{"formula": "gaseous Pd(OH)(hfac)", "case": "name: (hexafluoroacetylacetonato)(hydroxo)palladium", "xc": "binary-encounter-Bethe (BEB) theory on G0W0 levels//ωB97X-D3(BJ)", "remark": "not checked against measurements", "kiz (Maxwellian, Te = 2 eV) [m³/s]": 3.3e-16, "kiz (Maxwellian, Te = 3 eV) [m³/s]": 3e-15, "kiz (Maxwellian, Te = 5 eV) [m³/s]": 2.2e-14, "kiz (Maxwellian, Te = 10 eV) [m³/s]": 1.3e-13}
{"formula": "interstitial S at the 52.2° Σ75 asymmetric GB in bcc Mo with (3 4̄ 0)/(2 1̄1 10) planes", "case": "number 85 of 93 candidate sites, most stable first, ranked by a machine-learned force field, solute areal density 0.67 nm⁻²", "xc": "RPBE", "remark": "not checked against measurements; the solute changed the boundary's structure", "ΔE_seg (reference: solute at its most stable site in bulk Mo, negative = favourable) [eV]": 0.46}